Computed values

formula  system  method  remark  segregation energy from a substitutional site in bulk Cu (negative if bound) [eV]
Co at the Cu Σ3 (112)[1$\bar{1}$0] symmetric tilt GB (fcc)  substituting on the most compressed Cu site, one solute atom per 0.63 nm²  r2SCAN  this method missed its lab check  0.09